Compound, Case, Theory, Remark, Electromechanical coupling kt² [%]
"Ga and Gd co-doped wurtzite AlN (16.7% and 16.7% of cation sites, respectively)", "stress-free, one quasi-random Al32Ga8Gd8N48 cell", HSE, the same calculation in r2SCAN+rVV10 missed its lab check, 6.9
"Mg and Zr co-doped wurtzite AlN (8.33% and 8.33% of cation sites, respectively)", "(0001) film at 0% biaxial strain, one quasi-random Al40Mg4Zr4N48 cell", GGA-PBEsol, the same calculation in r2SCAN+rVV10 missed its lab check, 12.1
"AlN (wurtzite), Sc content 50% of cation sites", "(0001) film at -3% biaxial strain, one quasi-random Al24Sc24N48 cell", r2SCAN+rVV10, this method missed its lab check, 20.2
"GaN (wurtzite), Sc content 50% of cation sites", "(0001) film at -1% biaxial strain, one quasi-random Ga24Sc24N48 cell", GGA-PBEsol, not checked against measurements, 18.2
anion-substituted WZ AlN ([As] = 8.33% of anions), "stress-free, Al48N44As4 cell", GGA-PBEsol, the same calculation in r2SCAN+rVV10 missed its lab check, 5.6
wurtzite GaN with Hf on 18.8% of the cation sites and compensating vacancies on 6.25% of the cation sites, "stress-free, one quasi-random Ga36Hf9N48 cell", GGA-PBEsol, not checked against measurements; functionals disagree widely, 4.1
wurtzite AlN with Mg on 25% of the cation sites and Ta on 12.5% of the cation sites, "(0001) film at +2% biaxial strain, one quasi-random Al30Mg12Ta6N48 cell", r²SCAN, the same calculation in r2SCAN+rVV10 missed its lab check, 27.3
"GaN (wurtzite), La content 8.33% of cation sites", "stress-free, one quasi-random Ga44La4N48 cell", r²SCAN, not checked against measurements, 1.9